Computed values

Formula	Space group	Functional	Remark	Result
Pb6Si3C	I-4m2, tetragonal	PET-OMat-S (machine-learned potential)	without LO-TO splitting	maximum zone-center phonon frequency (no LO-TO splitting) 461 cm⁻¹
Co2Ag2CuIr	C2/m, monoclinic	optPBE-vdW	doubtful: it includes the strain energy of another functional's geometry	E_form 0.35 eV/atom